First-principles data

PET-OMat-S (machine-learned potential) gives tetragonal GaCa2Sr [P4/mmm] a shear modulus (VRH average) of 13.40 GPa, a Hill Young's modulus E_H of 33.37 GPa, an elastic constant C11 of 40.99 GPa, an elastic constant C12 of 15.95 GPa, an elastic constant C13 of 12.73 GPa and an elastic constant C33 of 33.00 GPa.